Simulation summary

According to HSE12s, ZrTaNbMoS8 in Pmm2 has a calculated band gap of 0.0 eV.

At the HSE06+D3(BJ) level, tetragonal AuCuBi2O2S2 in #115 shows a calculated band gap of 1.1 eV.